Task: estimate the SCAN result for orthorhombic Pb4CdS5 (space group Immm, orthorhombic) (remark: doubtful: it includes the strain energy of another functional's geometry).
Answer: ΔEf -0.59 eV/atom